First-principles data

## N-doped 2H-MoTe₂ (P63/mmc) with 1.56% of Te sites substituted (4.1×10²⁰ cm⁻³), ordered uncharged dopants in a bulk layered crystal, r2SCAN+rVV10-optimized lattice of the undoped material, spin-orbit effects ignored
r2SCAN on r2SCAN+rVV10 geometries results
remark: not checked against measurements; its carriers are neither clearly free nor bound
shift due to doping of the lowest-lying minority-spin state of the split conduction band minimum (CBM): 0.048 eV
weight of the conduction band minimum (CBM) state in its lowest split level, minority spin: 77 %
dopant-induced shift ΔE of the second-lowest sublevel of the minority-spin conduction-band edge: 0.127 eV
spectral weight of the next-to-lowest minority-spin level formed by the splitting of the bottom of the conduction band: 10 %

## beta-Si3N4 in P63/m, C on Si's site next to Mg on Si's site, in its lowest form at each charge
r2SCAN results
remark: the supercell may bias an open shell's anisotropy; not checked against measurements
lowest eigenvalue of the elastic dipole tensor in charge state -1, with the Fermi level at the VBM (positive for lattice expansion): -0.9 eV
intermediate principal value of the elastic dipole tensor (positive = expansive) for charge state -1, Fermi level at the VBM: 2.0 eV
maximum principal elastic dipole, charge -1, EF − E_VBM = 0 (positive for expansion): 21.4 eV